When an O atom (in C4H11O3Si; bonded to H and Si; accepting an H bond from O) of the adsorbed product of the step O-Si(OEt)3* + H2O → O-Si(OH)(OEt)2* + EtOH (earlier: Si(OEt)4 binds at O-H and loses OEt as EtOH) on α-cristobalite SiO2(101) with 4.9 single silanols per nm² (coverage 0.61 per nm²) is calculated with PBEsol ΔSCF on r²SCAN+rVV10 geometries (remark: its lab check passed, but had no case like this; the product may have lower forms), the O 1s binding energy (referenced to the vacuum level of the adsorbate-free surface, calibrated to one measured line) is 538.82 eV and the O 1s binding energy shift relative to the substrate peak is 0.88 eV.
We ran HSE06 ΔSCF on r²SCAN+rVV10 geometries on a surface O atom (bonded to 3 Hf, and to Si of the adsorbate; 1.3 Å below the adsorbate-free surface's top heavy atom) beside the adsorbed product of the step O-H* + SiPh(OMe)3 → O-SiPh(OMe)2* + MeOH on monoclinic HfO2(-111) hydroxylated to 2.3 bridged and 2.3 terminal OH groups/nm² (at a coverage of 0.76/nm²) (remark: its lab check passed, but had no case like this; the product may have lower forms) and found that its O 1s binding energy (referenced to the vacuum level of the adsorbate-free surface, calibrated to one measured line) is 535.57 eV and its O 1s binding energy shift relative to the substrate peak is 0.38 eV.
We ran r²SCAN ΔSCF on r²SCAN+rVV10 geometries on a surface O atom (bonded to 3 Al, and to Ga of the adsorbate; level with the adsorbate-free surface's top heavy atom; one of 3 alike) beside reacted GaMe3 (split into CH3Ga (on O) and 2 × CH3 (on Al)) on pristine (0001) facet of α-phase Al2O3 (at a coverage of 0.73/nm²) (remark: its lab check passed, but had no case like this; other products may be lower) and found that its O 1s binding energy (referenced to the vacuum level of the adsorbate-free surface, calibrated to one measured line) is 535.97 eV, its O 1s binding energy shift relative to the substrate peak is 0.63 eV, its initial-state part of BE(O 1s) − BE(substrate O 1s) is 0.72 eV and its core-hole screening contribution to the O 1s BE shift relative to the substrate signal is -0.09 eV.